Calculated properties

tetragonal CuZnSn2Sb4 in I-4, no. 82, at p = 4.5 GPa
functional: PET-OMat-S (machine-learned potential)
remark: without LO-TO splitting
maximum zone-center phonon frequency (no LO-TO splitting): 225 1/cm

triclinic Zn2P2Se5S in P1, no. 1
functional: r2SCAN+D3(BJ)
atomic volume: 22 Å³/atom